Relaxed structures from a DFT study of the reaction SiH3CH3* → CH3* + SiH3* on Ni-terminated δ-Ni2Si(100) (axes b < a < c) precovered with 7.6 CH3 per nm²

They can include metastable forms and reference structures, such as a clean host or a free molecule. Learned potentials proposed many of the starting structures, and made any amorphous part.

A slab (C8H24Ni48Si24), relaxed in rev-vdW-DF2 with the first 32 atoms held:
104
Lattice="10.2355 0 0 -0.551 10.2207 0 0 0 25" pbc="T T F"
Ni 0.311 1.679 6
Ni 7.85 4.234 6
Ni 5.154 6.789 6
Ni 2.457 9.344 6
Ni 4.737 0.949 6.646
Ni 2.041 3.504 6.646
Ni 9.58 6.059 6.646
Ni 6.883 8.614 6.646
Si 9.008 0.055 6.872
Si 6.311 2.61 6.872
Si 3.615 5.165 6.872
Si 0.918 7.72 6.872
Si 2.542 1.332 7.232
Si -0.155 3.887 7.232
Si 7.384 6.443 7.232
Si 4.687 8.998 7.232
Ni 8.507 2.226 7.459
Ni 5.81 4.782 7.459
Ni 3.114 7.337 7.459
Ni 0.417 9.892 7.459
Ni 6.777 0.401 8.104
Ni 4.081 2.956 8.104
Ni 1.384 5.511 8.104
Ni 8.923 8.067 8.104
Ni 0.762 2.154 8.508
Ni 8.3 4.709 8.508
Ni 5.604 7.264 8.508
Ni 2.907 9.819 8.508
Ni 9.268 0.329 9.154
Ni 6.571 2.884 9.154
Ni 3.874 5.439 9.154
Ni 1.178 7.994 9.154
Si 4.987 1.213 9.364
Si 2.29 3.769 9.364
Si 9.829 6.324 9.364
Si 7.132 8.88 9.364
Si 8.743 2.475 9.783
Si 6.046 5.03 9.786
Si 3.35 7.585 9.783
Si 0.652 10.14 9.786
Ni 2.777 1.584 9.974
Ni 0.081 4.14 9.978
Ni 7.619 6.694 9.973
Ni 4.923 9.25 9.978
Ni 7.196 0.844 10.559
Ni 4.5 3.398 10.555
Ni 1.803 5.955 10.559
Ni 9.342 8.509 10.554
Ni 0.37 1.741 10.982
Ni 7.912 4.296 10.98
Ni 5.213 6.852 10.982
Ni 2.519 9.406 10.98
Ni 4.697 0.926 11.621
Ni 2.005 3.477 11.621
Ni 9.539 6.037 11.621
Ni 6.848 8.587 11.621
Si 6.248 2.548 12.096
Si 3.555 5.104 12.093
Si 0.856 7.658 12.095
Si 8.398 10.215 12.093
Ni 8.489 2.208 12.217
Ni 5.803 4.769 12.219
Ni 3.096 7.318 12.217
Ni 0.41 9.88 12.219
Si 2.555 1.361 12.398
Si -0.149 3.91 12.401
Si 7.398 6.472 12.397
Si 4.694 9.02 12.401
Ni 6.783 0.423 12.949
Ni 1.39 5.534 12.949
Ni 4.105 3.005 12.957
Ni 8.949 8.116 12.957
C 1.865 0.622 14.062
H 8.633 2.311 14.082
C 9.378 3.158 14.053
H 5.984 4.87 14.099
C 6.709 5.733 14.061
H 3.24 7.42 14.082
C 3.984 8.268 14.052
H 0.592 9.978 14.1
H 2.744 0.286 14.629
H 1.374 1.44 14.602
H 0.009 2.796 14.62
H 8.903 3.981 14.6
H 7.586 5.395 14.628
H 6.219 6.552 14.602
H 4.851 7.907 14.62
H 3.508 9.091 14.6
C 6.66 0.35 14.889
C 4.087 3.131 14.902
C 1.263 5.466 14.889
C 8.94 8.245 14.902
H 5.62 0.5 15.213
H 4.092 4.187 15.21
H 1.631 4.49 15.238
H 0.223 5.616 15.212
H 8.917 9.301 15.208
H 6.476 9.594 15.236
H 7.287 1.148 15.319
H 3.191 2.647 15.319
H 4.989 2.626 15.28
H 1.89 6.265 15.319
H 8.061 7.737 15.325
H -0.378 7.766 15.277
